{"compound": "Ge", "system": "Sr on a lattice site, in the growth that favours it most, with chemical potentials relative to the elements of -1.68 eV for Sr and 0 eV for Ge", "method": "r2SCAN with HSE06 band edges", "remark": "an unsure finite-size correction; not converged with the cell's size; not checked against measurements", "formation energy with Fermi level at valence band top (charge 0) [eV]": 3.86, "formation energy with Fermi level at valence band top (charge -1) [eV]": 4.09, "formation energy with Fermi level at valence band top (charge -2) [eV]": 4.50, "formation energy with Fermi level in mid gap [eV]": 3.71}
{"compound": "cubic As1 In4 P3", "space_group": "P-43m", "system": "Zn interstitial, an ordered alloy, in the growth that favours it most, with chemical potentials relative to the elements of 0 eV for Zn", "method": "r2SCAN+rVV10 with HSE06 band edges", "remark": "a lower state may be missing; not checked against measurements", "formation energy with Fermi level at valence band top (charge +2) [eV]": -0.01, "formation energy with Fermi level at valence band top (charge +1) [eV]": 1.04, "formation energy with Fermi level in mid gap [eV]": 1.14}
{"compound": "2H-WSe2", "system": "W-site Pb, in the growth that favours it most, with chemical potentials relative to the elements of -1.33 eV for Pb and -1.83 eV for W", "method": "r2SCAN+rVV10 with HSE06 band edges", "remark": "not checked against measurements", "formation energy with Fermi level at valence band top (charge +1) [eV]": 4.64, "formation energy with Fermi level at valence band top (charge 0) [eV]": 4.72, "formation energy with Fermi level at valence band top (charge -1) [eV]": 5.33, "formation energy with Fermi level at valence band top (charge -2) [eV]": 6.39, "formation energy with Fermi level at valence band top (charge -3) [eV]": 8.23, "formation energy with Fermi level in mid gap [eV]": 4.58}
{"compound": "rhombohedral Ga1 In1 O4 Zn1", "space_group": "R3m", "system": "Ga-site K, in the growth that favours it most, with chemical potentials relative to the elements of -2.23 eV for K and -3.76 eV for Ga", "method": "r2SCAN with HSE06 band edges + a polaron self-interaction correction", "remark": "not converged with the cell's size; not checked against measurements", "formation energy with Fermi level at valence band top (charge -1) [eV]": 6.32, "formation energy with Fermi level in mid gap [eV]": 4.80}
{"compound": "cubic Ca1 F2", "space_group": "Fm-3m", "system": "C interstitial, in the growth that favours it most, with chemical potentials relative to the elements of 0 eV for C", "method": "r2SCAN with HSE06 band edges", "remark": "a lower state may be missing; an unsure finite-size correction; not checked against measurements", "formation energy with Fermi level at valence band top (charge +3) [eV]": -2.14, "formation energy with Fermi level at valence band top (charge -3) [eV]": 30.44, "formation energy with Fermi level at valence band top (charge -4) [eV]": 40.58}
{"compound": "tetragonal Ge1 Si3", "space_group": "P-4m2", "system": "Ge-site N, an ordered alloy, in the growth that favours it most, with chemical potentials relative to the elements of -2.23 eV for N and 0 eV for Ge", "method": "r2SCAN with HSE06 band edges", "remark": "not checked against measurements", "formation energy with Fermi level at valence band top (charge +1) [eV]": 3.49, "formation energy with Fermi level at valence band top (charge 0) [eV]": 3.73, "formation energy with Fermi level at valence band top (charge -1) [eV]": 4.55, "formation energy with Fermi level in mid gap [eV]": 3.73}
{"compound": "tetragonal PbTiO3", "space_group": "P4mm", "system": "Ti-site Nb, in the growth that favours it most, with chemical potentials relative to the elements of -3.69 eV for Nb and -4.66 eV for Ti", "method": "r2SCAN with HSE06 band edges + a hydrogenic model with r2SCAN's band mass", "remark": "not checked against measurements", "formation energy with Fermi level at valence band top (charge 0) [eV]": 1.24}
{"compound": "orthorhombic Hf1 O4 Zr1", "space_group": "Cmmm", "system": "Hf-site Si, in the growth that favours it most, with chemical potentials relative to the elements of -7.11 eV for Si and -9.21 eV for Hf", "method": "r2SCAN with HSE06 band edges + a polaron self-interaction correction", "remark": "the host itself is unstable; the chemical potentials are unsure; not checked against measurements", "formation energy with Fermi level at valence band top (charge +1) [eV]": 1.50}
{"compound": "beta-Si3N4", "space_group": "P6_3/m", "system": "Pt interstitial, in the growth that favours it most, with chemical potentials relative to the elements of -0.35 eV for Pt", "method": "r2SCAN with HSE06 band edges", "remark": "a lower state may be missing; not checked against measurements", "formation energy with Fermi level at valence band top (charge +2) [eV]": 1.87, "formation energy with Fermi level at valence band top (charge +1) [eV]": 2.97, "formation energy with Fermi level at valence band top (charge 0) [eV]": 4.86, "formation energy with Fermi level at valence band top (charge -1) [eV]": 8.91, "formation energy with Fermi level at valence band top (charge -2) [eV]": 12.88, "formation energy with Fermi level in mid gap [eV]": 4.86}
{"compound": "orthorhombic O2 Zr1", "space_group": "Pca2_1", "system": "O-site H, on the 4a site with 3 Zr + 1 O neighbours at a mean 2.23 Å, in the growth that favours it most, with chemical potentials relative to the elements of -0.71 eV for H and -5.35 eV for O", "method": "r2SCAN with HSE06 band edges", "remark": "not checked against measurements", "formation energy with Fermi level at valence band top (charge +1) [eV]": -3.52, "formation energy with Fermi level at valence band top (charge -1) [eV]": 6.04, "formation energy with Fermi level in mid gap [eV]": -0.77}
{"compound": "3R-MoS2", "system": "Ru interstitial, with the pure elements as reservoirs", "method": "hybrid DFT (HSE06)", "remark": "a lower state may be missing; a hybrid suits this metal reservoir poorly; not checked against measurements", "formation energy with Fermi level at valence band top (charge -2) [eV]": 4.59}
{"compound": "rutile SnO2", "space_group": "P4_2/mnm", "system": "Sn-site Ir, in the growth that favours it most, with chemical potentials relative to the elements of -0.66 eV for Ir and -3.41 eV for Sn", "method": "r2SCAN with HSE06 band edges", "remark": "not checked against measurements", "formation energy with Fermi level at valence band top (charge +3) [eV]": -2.18, "formation energy with Fermi level at valence band top (charge +2) [eV]": -2.10, "formation energy with Fermi level at valence band top (charge +1) [eV]": -1.43, "formation energy with Fermi level at valence band top (charge 0) [eV]": 0.56, "formation energy with Fermi level at valence band top (charge -1) [eV]": 3.80, "formation energy with Fermi level in mid gap [eV]": 0.00}
{"compound": "ferroelectric LiTaO3", "space_group": "R3c", "system": "Ru on Li's site, with the pure elements as reservoirs", "method": "hybrid DFT (HSE06)", "remark": "an unsure finite-size correction; a hybrid suits this metal reservoir poorly; not checked against measurements", "formation energy with Fermi level at valence band top (charge +5) [eV]": -7.25}
{"compound": "zinc-blende BP", "space_group": "F-43m", "system": "Sn on P's site, in the growth that favours it most, with chemical potentials relative to the elements of 0 eV for Sn and -0.7 eV for P", "method": "r2SCAN with HSE06 band edges", "remark": "not checked against measurements", "formation energy with Fermi level at valence band top (charge 0) [eV]": 3.33, "formation energy with Fermi level at valence band top (charge -1) [eV]": 4.03, "formation energy with Fermi level in mid gap [eV]": 3.05}
{"compound": "alpha-AlF3", "space_group": "R-3c", "system": "interstitial N, with the pure elements as reservoirs", "method": "hybrid DFT (HSE06)", "remark": "a lower state may be missing; the guest may have taken a host atom's site; not checked against measurements", "formation energy with Fermi level at valence band top (charge +3) [eV]": -1.26, "formation energy with Fermi level at valence band top (charge -3) [eV]": 29.96}
{"compound": "orthorhombic As1 Ge1 Se1", "space_group": "Pnna", "system": "Al interstitial, in the growth that favours it most, with chemical potentials relative to the elements of -1.73 eV for Al", "method": "r2SCAN+rVV10 with HSE06 band edges", "remark": "a lower state may be missing; not checked against measurements", "formation energy with Fermi level at valence band top (charge +2) [eV]": 1.22, "formation energy with Fermi level at valence band top (charge +1) [eV]": 2.05, "formation energy with Fermi level at valence band top (charge 0) [eV]": 3.56, "formation energy with Fermi level at valence band top (charge -1) [eV]": 5.05, "formation energy with Fermi level at valence band top (charge -2) [eV]": 7.51, "formation energy with Fermi level in mid gap [eV]": 3.18}
{"compound": "β-Ga2O3", "space_group": "C2/m", "system": "C interstitial, in the growth that favours it most, with chemical potentials relative to the elements of 0 eV for C", "method": "r2SCAN with HSE06 band edges", "remark": "a lower state may be missing; an unsure finite-size correction; not checked against measurements", "formation energy with Fermi level at valence band top (charge +4) [eV]": -5.48, "formation energy with Fermi level in mid gap [eV]": 2.91}
{"compound": "trigonal Te", "system": "S on a lattice site, in the growth that favours it most, with chemical potentials relative to the elements of 0 eV for S and 0 eV for Te", "method": "r2SCAN+rVV10 with HSE06 band edges", "remark": "an unsure finite-size correction; not checked against measurements", "formation energy with Fermi level at valence band top (charge 0) [eV]": 0.23, "formation energy with Fermi level at valence band top (charge -2) [eV]": 1.92, "formation energy with Fermi level in mid gap [eV]": 0.23}
{"compound": "bixbyite In2O3", "space_group": "Ia-3", "system": "S on O's site, with chemical potentials relative to the elements of 0 eV for S and 0 eV for O", "method": "r2SCAN with HSE06 band edges", "remark": "an unsure finite-size correction; not checked against measurements", "formation energy with Fermi level at valence band top (charge +6) [eV]": -3.36, "formation energy with Fermi level at valence band top (charge +5) [eV]": -2.34, "formation energy with Fermi level at valence band top (charge +4) [eV]": -1.86, "formation energy with Fermi level at valence band top (charge +3) [eV]": 0.18}
{"compound": "CuAu-ordered GaAlAs2", "system": "Ga-site Sc, an ordered alloy, in the growth that favours it most, with chemical potentials relative to the elements of -3.19 eV for Sc and -0.9 eV for Ga", "method": "r2SCAN with HSE06 band edges", "remark": "not converged with the cell's size; not checked against measurements", "formation energy with Fermi level at valence band top (charge -1) [eV]": 3.64}
{"compound": "cubic Al1 As4 In3", "space_group": "P-43m", "system": "As-site Sn, an ordered alloy, in the growth that favours it most, with chemical potentials relative to the elements of 0 eV for Sn and -0.72 eV for As", "method": "r2SCAN+rVV10 with HSE06 band edges", "remark": "the defect may not keep this charge in a larger cell; not checked against measurements", "formation energy with Fermi level at valence band top (charge +3) [eV]": 2.05, "formation energy with Fermi level at valence band top (charge +2) [eV]": 1.55}
{"compound": "B4C", "space_group": "Cm", "system": "Cl on C's site, on the 2a site with 4 B neighbours at a mean 1.56 Å, with the pure elements as reservoirs", "method": "hybrid DFT (HSE06)", "remark": "not checked against measurements", "formation energy with Fermi level at valence band top (charge -2) [eV]": 13.19}
{"compound": "cubic AlP", "system": "P-site Sb, in the growth that favours it most, with chemical potentials relative to the elements of 0 eV for Sb and -0.95 eV for P", "method": "r2SCAN with HSE06 band edges", "remark": "not checked against measurements", "formation energy with Fermi level at valence band top (charge 0) [eV]": 0.65, "formation energy with Fermi level in mid gap [eV]": 0.65}
{"compound": "rutile TiO2", "space_group": "P42/mnm", "system": "Sr on Ti's site, in the growth that favours it most, with chemical potentials relative to the elements of -6.2 eV for Sr and -7.76 eV for Ti", "method": "r2SCAN with HSE06 band edges + a polaron self-interaction correction", "remark": "not converged with the cell's size; not checked against measurements", "formation energy with Fermi level at valence band top (charge -1) [eV]": 6.48}
{"compound": "corundum (Al2O3)", "system": "K interstitial, in the growth that favours it most, with chemical potentials relative to the elements of -0.57 eV for K", "method": "r2SCAN with HSE06 band edges", "remark": "a lower state may be missing; not checked against measurements", "formation energy with Fermi level at valence band top (charge +1) [eV]": 6.07, "formation energy with Fermi level at valence band top (charge -1) [eV]": 21.66, "formation energy with Fermi level in mid gap [eV]": 10.13}
{"compound": "zinc-blende GaAs", "space_group": "F-43m", "system": "Li on Ga's site, in the growth that favours it most, with chemical potentials relative to the elements of -1.15 eV for Li and -0.89 eV for Ga", "method": "r2SCAN with HSE06 band edges", "remark": "not checked against measurements", "formation energy with Fermi level at valence band top (charge -2) [eV]": 2.37, "formation energy with Fermi level in mid gap [eV]": 1.01}
{"compound": "β-MoSi2", "space_group": "P6_222", "system": "Si-site O, in the growth that favours it most, with chemical potentials relative to the elements of -4.29 eV for O and -0.49 eV for Si", "method": "r2SCAN with HSE06 band edges", "remark": "an unsure finite-size correction; not checked against measurements", "formation energy with Fermi level at valence band top (charge -2) [eV]": 4.22, "formation energy with Fermi level at valence band top (charge -4) [eV]": 4.54}
{"compound": "Se1 Zn1", "system": "Mg interstitial, in the growth that favours it most, with chemical potentials relative to the elements of -1.24 eV for Mg", "method": "r2SCAN with HSE06 band edges + a hydrogenic model with r2SCAN's band mass", "remark": "a lower state may be missing; not checked against measurements", "formation energy with Fermi level at valence band top (charge +1) [eV]": 1.47, "formation energy with Fermi level at valence band top (charge 0) [eV]": 3.87}
{"compound": "cubic Al3 In1 P4", "space_group": "P-43m", "system": "Al-site Ag, an ordered alloy, in the growth that favours it most, with chemical potentials relative to the elements of 0 eV for Ag and -1.42 eV for Al", "method": "r2SCAN with HSE06 band edges", "remark": "the defect may not keep this charge in a larger cell; not checked against measurements", "formation energy with Fermi level at valence band top (charge +2) [eV]": 2.33}
{"compound": "alpha-quartz SiO2", "space_group": "P3221", "system": "Nb on Si's site, in the growth that favours it most, with chemical potentials relative to the elements of -0.73 eV for Nb and -1.41 eV for Si", "method": "r2SCAN with HSE06 band edges", "remark": "not converged with the cell's size; not checked against measurements", "formation energy with Fermi level at valence band top (charge +1) [eV]": -2.84, "formation energy with Fermi level at valence band top (charge 0) [eV]": 2.01, "formation energy with Fermi level at valence band top (charge -1) [eV]": 8.80, "formation energy with Fermi level at valence band top (charge -2) [eV]": 15.68, "formation energy with Fermi level in mid gap [eV]": 1.05}
{"compound": "HfO2", "space_group": "Pca21", "system": "As on Hf's site, in the growth that favours it most, with chemical potentials relative to the elements of -0.67 eV for As and -8.02 eV for Hf", "method": "r2SCAN with HSE06 band edges", "remark": "not checked against measurements", "formation energy with Fermi level at valence band top (charge +1) [eV]": -0.84, "formation energy with Fermi level at valence band top (charge 0) [eV]": 1.91, "formation energy with Fermi level at valence band top (charge -1) [eV]": 3.97, "formation energy with Fermi level in mid gap [eV]": 0.93}
{"compound": "cubic Y2O3", "space_group": "Ia-3", "system": "interstitial N, in the growth that favours it most, with chemical potentials relative to the elements of -1.03 eV for N", "method": "r2SCAN with HSE06 band edges", "remark": "a lower state may be missing; not checked against measurements", "formation energy with Fermi level at valence band top (charge +3) [eV]": 0.36, "formation energy with Fermi level at valence band top (charge +2) [eV]": 1.09, "formation energy with Fermi level at valence band top (charge +1) [eV]": 2.94, "formation energy with Fermi level at valence band top (charge 0) [eV]": 4.83, "formation energy with Fermi level at valence band top (charge -1) [eV]": 7.76, "formation energy with Fermi level at valence band top (charge -2) [eV]": 11.41}